Simulation summary

CoLi₂O₂ (#164) by DFT (r2SCAN) -> calculated density 4.11 g/cm³, formation energy ΔE_cp relative to the most competing phases 104 meV/atom, cohesive energy of the solid 4.33 eV atom⁻¹
Zr₃GeO₈ (#215) by DFT (r2SCAN) -> enthalpy of formation -3.3 eV atom⁻¹
CsPrCdTe3 (Cmcm) by HSE06+D3 -> calculated density 5.83 g/cm³, formation energy ΔE_cp relative to the most competing phases -7 meV/atom [experiment: density = 5.515 g/cm³ (orthorhombic, calculated from X-ray cell)]
YNiGa2 (Cmcm), (010) surface by RPBE -> RPBE molecular adsorption energy of N₂ -0.29 eV
Al₄Y₄O₁₁ (#1) by r2SCAN+U ΔSCF, scaled to measurement -> predicted lowest Ce³⁺ 4f → 5d excitation energy 2.72 eV
SnBe₂GeP₄ (#82) by DD-RSH-CAM with spin-orbit coupling -> calculated minimum direct energy gap less the fundamental gap with the dielectric-dependent range-separated hybrid DD-RSH-CAM 0.16 eV
AlCuTeS (#9) by DFT (r2SCAN) -> r2SCAN high-frequency relative permittivity 7.49
V₂Ba₂O₅(103) surface (#123) by DFT (r2SCAN) -> work function Φ 2.2 eV
HfK₄Se₄ (#137) by r2SCAN+rVV10 -> degree of elongation of the equilibrium particle shape 1.92, flatness of the equilibrium crystal shape 1, area fraction of the dominant facet family in the Wulff shape 73 %, average surface energy γ_avg of the Wulff particle 0.26 J/m², E_form (5 nm NP) -1.418 eV atom⁻¹, sphericity Ψ of the equilibrium particle shape 0.83
MnCo5Ga2 (I4/mmm), (100) surface by DFT (r2SCAN) -> surface energy 1.9 J/m²
Ga₃VTi₄(112) surface (#139) by DFT (r2SCAN) -> work function Φ 4.1 eV
Sr₃Sb₂O₈ (#166) by DFT (r2SCAN) -> calculated density 5.14 g/cm³, formation energy ΔE_cp relative to the most competing phases 139 meV/atom, cohesive energy of the solid 4.87 eV atom⁻¹